Simulation summary

## (111) surface of cubic bixbyite Y₂O₃, initially clean, following adsorption of 6.2 HCl nm⁻², surface unit cell of 1.94 nm²
r²SCAN+rVV10 results
remark: a rebuilt layer, which a real surface needn't reach
Bader charge state (average net charge) of newly added H attached to 1 O: 0.60 e
r(H-O), average bond length for added H atoms bonded to 1 O: 0.971 Å

## bare Mo(110), reaction iPrOH → OiPr* + H* (by O-H scission; iPrOH = isopropanol), 1.12 nm² cell
RPBE//r²SCAN+rVV10 results
remark: r2SCAN+rVV10 missed its lab check on barriers
activation barrier relative to the adsorbed state: 0.38 eV
saddle-point energy relative to the isolated reactants: 0.25 eV

## AlMe3 adsorbed on InP(100)-(2×2), ending in P dimers with one H each, undissociated, 0.72 molecules/nm²
r²SCAN+rVV10 results
remark: at best metastable, as a reacted form is lower in r2SCAN+rVV10
minimum Al-P distance between adsorbate Al and surface P: 2.51 Å
largest Al-C bond length change upon adsorption: 0.053 Å

## gas-phase reaction RuO4 → RuO3 + O
PBE0-D3(BJ) results
remark: not checked against measurements
BDE_298: 372.8 kJ mol⁻¹
molar reaction entropy Δ_rS_m at 298 K and 1 bar: 162 J/(mol K)

## bare (0001) face of ruthenium, reaction Hf(NMe2)4 → C8H23HfN4* + H* (by C-H scission; Hf(NMe2)4 = tetrakis(dimethylamido)hafnium) at a full inhibitor layer of aniline (bound by aniline → C6H6N* + ½ H2; 1.9 per nm²), at a gas pressure of 10 Pa, in a 1.57 nm² simulation cell
transition-state theory on rev-vdW-DF2//r²SCAN+rVV10 results
remark: not checked against measurements; with estimated vibrations
kB T² d ln k/dT for the reaction from the adsorbed state at 250 °C: 0.40 eV
log10(k/s⁻¹) from the adsorbed state at 250 °C: 9.2
log kb (base 10, backward reaction, s⁻¹) at 250 °C: 9.1
decadic logarithm of the reaction probability per incident molecule at 250 °C: -5.0

## amorphous Si₃N₄ with one added Ir atom, charge q = +3, EF − E_VBM = Eg/2, mean of the per-cell minimum-energy sites
r²SCAN results
remark: not checked against measurements; a learned potential made the glass; charge or spin leaves the guest in some cells; an electronic state is unsure; the guest binds to a flaw of the glass in some cells
incorporation energy with respect to bulk Ir: 6.17 eV
E_sol vs. isolated Ir atom: -0.94 eV

## monoclinic gallium sesquioxide, Ga-site vacancy, on Ga bonded to 4 O at 1.84 Å on average, magnetization 1 μB per cell at charge 0 and 2 μB per cell at charge -1, not the lowest-energy form at charge 0
r²SCAN results
remark: one charge is never the lowest (negative U); may be a broken-symmetry spin state
ΔQ (0/-1): 2.29 amu^½ Å
largest single-atom relaxation between charge states 0 and -1: 0.19 Å

## trisilicon tetranitride (Si₃N₄) (space group P6₃/m, hexagonal), β-Si₃N₄ structure, uniaxial strain perpendicular to (112̄0), in-plane lattice parameters fixed
r²SCAN results
strain energy at 18% tensile strain: 384.4 meV per atom
strain energy at 20% tensile strain: 456.9 meV per atom
strain energy at 21% tensile strain: 496.5 meV per atom
strain energy at 21.8% tensile strain: 524.5 meV per atom
strain energy at 22.5% tensile strain: 551.8 meV per atom
strain energy at 24% tensile strain: 602.4 meV per atom

## Er-doped anatase TiO₂ with 1 Er on the Ti sublattice and 1 H at interstitial sites per 8 f.u., energetically preferred among sampled configurations, mechanically free, P1 structure, axes a ≤ b of the anatase parent cell
PBEsol results
remark: not checked against measurements
length of lattice vector a: 3.770 Å
lattice constant b: 3.808 Å
length of lattice vector c: 10.010 Å
V_cell/Z: 35.92 Å3
largest cell-angle deviation Δθ_max from 90°: 0.4 degrees

## wz-AlN:Ca,Ta with 25% Ca and 12.5% Ta as percentages of all cation sites, 0 GPa, Al₃₀Ca₁₂Ta₆N₄₈ quasirandom supercell, single configuration, one polar domain
HSE06 results
remark: not checked against measurements
stiffness coefficient C11: 236 GPa
stiffness coefficient C12: 112 GPa
stiffness coefficient C13: 97 GPa
stiffness coefficient C33: 129 GPa
stiffness coefficient C44: 65 GPa

## Al3Zr (space group I4/mmm), interstitial Zr, in an open site, not as a dumbbell, lowest such form found, D023 structure
PBEsol + dilute-defect thermodynamics results
remark: not checked against measurements
Arrhenius formation energy at 300 °C at exact stoichiometry: 3.94 eV
Arrhenius formation energy at 300 °C in Al-rich material (0.2 at.% excess Al): 5.35 eV
Arrhenius formation energy at 300 °C in Zr-rich material (0.2 at.% excess Zr): 2.75 eV

## InAl₇N₈ (space group Cm, monoclinic), Si incorporated on the N sublattice, ordered alloy, Wyckoff position 2a, coordinated by 4 Al at an average distance of 1.94 Å
r²SCAN results
dNN(Si–Al) at q = -1: 2.24 Å
off-center distance of the Si dopant, charge state -1: 0.06 Å

## alpha-quartz silicon(IV) oxide (space group P3₂21, trigonal), C incorporated on the O sublattice, C1 geometry, q = 0
r²SCAN results
mean C–Si distance (defect C to 2 Si neighbours): 1.794 Å
total spin magnetic moment: 2 Bohr magnetons

## dissociation of adsorbed Si₃H₈ into adsorbed SiH₃SiHSiH₃ and adsorbed H on the Ru/Si-terminated (110) surface of CsCl-type RuSi
r²SCAN+rVV10//rev-vdW-DF2 results
remark: the same calculation in rev-vdW-DF2 missed its lab check; the surface itself rearranges; it probably has a faster way to split
transition-state energy referenced to the vapor-phase reactant: -3.55 eV

## amorphous La₂Si₂O₇ with one added Cu atom, defect charge +1, ensemble average over cells
r²SCAN results
remark: a learned potential made the glass
Bader charge of Cu at the start of migration: 0.62 e
initial-state total magnetic moment for migration: 0 Bohr magnetons
minimum Cu–neighbour separation at the beginning of the migration path: 1.82 Å
distortion energy of the amorphous matrix in the initial state of migration: 0.73 eV

## GaAl7N8 (space group Cm), W on Al's site, an ordered alloy, on the 4b site with 4 N neighbours at a mean 1.89 Å
r²SCAN with HSE06 band edges results
remark: such peaks were too low in GaN
luminescence peak if a centre of charge +2 captures an electron radiatively: 2.24 eV

## amorphous indium gallium zinc oxide with an atomic ratio of In:Ga:Zn = 3:1:1, O atom (bonded to 2 In and 2 Zn at 2.06 to 2.17 Å), quenched sample no. 4, free of defects
r²SCAN with semicore states results
remark: such values missed their lab check; a learned potential made the glass
oxygen-17 quadrupolar coupling C_Q: 3.37 MHz

## adlayer of IrCp on Ir(211), 1.82 nm² surface supercell
RPBE//rev-vdW-DF2 results
remark: not checked against measurements
average formation energy per adsorbed species at 0.5 per square nanometre, referred to solid iridium and the gases CH₄ and H₂: 5.20 eV
average formation energy per adsorbed species at 1.1 per square nanometre, referred to solid iridium and the gases CH₄ and H₂: 5.28 eV
average formation energy per adsorbed species at 1.6 per square nanometre, referred to solid iridium and the gases CH₄ and H₂: 5.40 eV
average formation energy per adsorbed species at 2.2 per square nanometre, referred to solid iridium and the gases CH₄ and H₂: 5.61 eV
average formation energy per adsorbed species at 2.7 per square nanometre, referred to solid iridium and the gases CH₄ and H₂: 5.76 eV
average formation energy per adsorbed species at 3.3 per square nanometre, referred to solid iridium and the gases CH₄ and H₂: 6.02 eV

## aluminium nitride (AlN) (space group P6₃mc, hexagonal), ordered Cd-for-Al substitution (1 per 8 Al sites), wurtzite, charge-neutral Al₇CdN₈ supercell, space group P3m1, uniaxial tension along [0001], other stress components relaxed
r²SCAN results
volume change at 13.8% tensile strain: 9.5 %

## dissociative ionization of gaseous SbS by electron impact to give Sb + S⁺ + 2 e⁻
PBE0-D3(BJ)//ωB97X-D3(BJ) results
remark: not checked against measurements
thermochemical threshold at 0 K: 14.05 eV

## gas-phase dissociation PH(OMe) → P(OMe) + H
ωB97M-V//ωB97X-D3(BJ) results
remark: not checked against measurements
bond dissociation energy at 0 K: 3.16 eV

## transition state of the gas-phase ligand exchange RhCp(CO)2 + AlCl3 → RhCl(CO)2 + AlCpCl2, step 1 of the 2-step path with 2S+1 = 1
ωB97X-D3(BJ) results
r_Rh–C (bond cleaved in the reaction): 2.22 Å
Rh-C Mayer bond order (bond broken by the reaction): 1.19
r_Al–Cl (bond cleaved in the reaction): 2.16 Å
Al-Cl Mayer bond order (bond broken by the reaction): 0.88
rhodium–chlorine distance for the bond that the reaction forms: 2.88 Å
Mayer bond order of the new Rh–Cl bond made by the reaction: 0.26

## atomic H adsorbed on fluorinated bixbyite In2O3(111), with 3.4 bridging F per nm², 0.56 adsorbates per nm²
r²SCAN+rVV10 results
remark: a self-trapped state could be lower; the gap nearly closes, so it's sensitive to the cell and method
q_ads (Bader, net): 0.58 e
shift in the local vacuum level above the surface upon adsorption: -0.44 eV
modulus of the adsorbate's Hirshfeld-projected spin magnetic moment: 0.00 Bohr magnetons

## gaseous cyclohexene⁺, doublet, cation of: cyclohexene
ωB97X-D3(BJ) results
shortest C–C bond distance: 1.415 Å
maximum C-C bond length: 1.530 Å
minimum C-H bond length: 1.098 Å
longest C–H bond distance: 1.120 Å

## the reaction Cu(C2H5)* → Cu* + C2H5* on Al-terminated θ-CuAl2(001)
optB88-vdW//rev-vdW-DF2 results
remark: this method puts whole depositions too far uphill; the surface itself rearranges
reaction energy with each species adsorbed separately: -0.23 eV

## wz-AlN:Mg,Hf with 12.5% Mg and 12.5% Hf as percentages of all cation sites, unstressed, disorder represented by a single Al₃₆Mg₆Hf₆N₄₈ quasirandom cell
PBEsol results
remark: the same calculation in r2SCAN+rVV10 missed its lab check
ε∞ (E ⊥ c): 5.04
extraordinary component of the high-frequency dielectric tensor, E ∥ c: 5.39

## gaseous benzotriazole, C atom (bonded to N and 2 C; C-N 1.38 Å, C-C 1.40 to 1.41 Å), free gas-phase molecule
PBEsol ΔSCF on r²SCAN+rVV10 geometries results
C 1s core-electron binding energy (CEBE) relative to vacuum after calibration to a single measured line: 291.28 eV
C 1s chemical shift referenced to the carbon atom bonded to 4 H in the free CH₄ molecule: 0.44 eV

## gaseous GaMe2(NiPr2), name: (diisopropylamido)dimethylgallium
ωB97M-V//ωB97X-D3(BJ) results
remark: the ion is at best metastable
Ga-centred 4p character of the orbital holding the additional electron in the structurally relaxed anion: 45 %
Ga-centred 4s character of the orbital holding the additional electron in the structurally relaxed anion: 16 %
C-centred 2p character of the orbital holding the additional electron in the structurally relaxed anion: 8 %
N-centred 2p character of the orbital holding the additional electron in the structurally relaxed anion: 8 %
H-centred 1s character of the orbital holding the additional electron in the structurally relaxed anion: 6 %
C-centred 2s character of the orbital holding the additional electron in the structurally relaxed anion: 4 %

## monoclinic HfO2 (space group P21/c), Re on Hf's site, net spin 1 μB at charge +2 and 2 μB at charge +1
DD-r²SCAN results
remark: the host also self-traps holes; such values missed their lab check
vertical emission energy for radiative hole capture at charge state +1: 1.13 eV
Franck-Condon photoionization energy for hole release from charge +2: 3.15 eV

## clean cubic TaN(100) in a distorted geometry, O atom (bonded to C, and to Ta of the surface; accepting an H bond from O) of intact adsorbed acetylacetone (enol), adsorbate coverage of 0.65 per nm²
PBEsol ΔSCF on r²SCAN+rVV10 geometries results
remark: its lab check passed, but had no case like this; the thin slab distorts; the surface is metastable, as it has a lower form; the slab is probably too thin, so it may be 0.4 eV off; at best metastable, as a reacted form is lower
BE(O 1s) relative to the Fermi edge with single-line experimental calibration: 531.84 eV

## amorphous Ga-Zn-O with Ga:Zn = 2:1, Ga atom (bonded to 5 O; to 4 O without the defect; 2.52 Å from the defect) at interstitial H (charge -1; as a hydroxyl; nearest metals Ga at 2.5 Å, Ga at 2.5 Å, Zn at 2.6 Å, Zn at 2.7 Å and Ga at 3.1 Å)
LAK on r²SCAN geometries results
remark: such values missed their lab check; a learned potential made the glass; metals trap two of the electrons, and in HSE06 such forms are almost never as stable as charge +1; includes a lasting rearrangement of the glass
C_Q (e²qQ/h) of ⁷¹Ga: 24.2 MHz

## clean strained Ge(001)-(2×1), ε∥ = +1.5%, reaction Si2H6(g) → SiH3* + SiH3* (dissociative adsorption; the two halves go to facing atoms of two dimer rows) at whichever two nearby dimer atoms give the lowest path (bare Ge and bare Ge), surface cell area 2.64 nm²
r²SCAN+rVV10 results
remark: not checked against measurements
reactant adsorption energy (negative if bound): -0.55 eV
reaction energy at the most stable site found, from separated reactants to product: -1.98 eV